Simulation summary

According to HSE06@PBE, La2MgO4 (I4/mmm, No. 139) (ε_biax = +1.6% in the (001) plane, all other strains zero) has a calculated energy gap of 4.3 eV.

At the PBEsol level, Hf4Ni3P8 (P-4m2) shows a calculated energy gap of 0.0 eV.

According to PBE, GaIn3Te4 (I422, No. 97) (ε_biax = +4.5% in the (001) plane, all other strains zero) has a calculated energy gap of 0.4 eV.

At the HSE06 level, AlInMgO4 (R3m, No. 160) (uniaxial [1-100] strain of +2%) shows a calculated energy gap of 4.2 eV.

According to rev-vdW-DF2, ZnCdSeTe (Pmm2, No. 25) (ε_biax = +2% in the (001) plane, all other strains zero) has a calculated energy gap of 0.3 eV.

According to r²SCAN, RbGeI3 (Pm-3m) (at 1.5 GPa) has a calculated energy gap of 0.3 eV.

According to PBE, InGa5P4As2 (Cm, No. 8) has a calculated energy gap of 0.9 eV.

At the GW (G₀W₀@PBE) level, TiSiC2 (P3m1, No. 156) shows a calculated energy gap of 1.7 eV.

According to LDA (VWN), PdCo2 (P-3m1, No. 164) (biaxial ε∥ = -2%, (0001) plane) has a calculated energy gap of 0.0 eV.

According to HSE03, an ultrathin sheet of SnSSe (lattice parameters set to WSSe values) has a calculated energy gap of 0.0 eV.

At the PBE level, InMo2Zr2Te8 (Imm2, No. 44) (ε_biax = +1% in the (001) plane, all other strains zero) shows a calculated energy gap of 0.0 eV.

According to HSE06@PBE, SnSiSe4 (C2, No. 5) (biaxial ε∥ = -0.5%, (001) plane) has a calculated energy gap of 1.8 eV.

According to WC, rock-salt ZnO (Fm-3m) has a calculated energy gap of 0.9 eV. As measured, ZnO (P63mc) has a band gap of 3.37 eV (300 K).

At the r²SCAN level, Ga2ScInO6 (R3) (-3% biaxial strain in the (0001) plane) shows a calculated energy gap of 3.8 eV.

At the PBE level, Ti2CaSrO6 (I-42m, No. 121) (biaxial ε∥ = -1.5%, (001) plane) shows a calculated energy gap of 2.2 eV.

At the LDA level, SnHfSe4 (P-3m1, No. 164) (biaxial ε∥ = +1.6%, (0001) plane) (remark: doubtful: the gap is so narrow that the bands may be crossed or inverted) shows a calculated energy gap of 0.1 eV.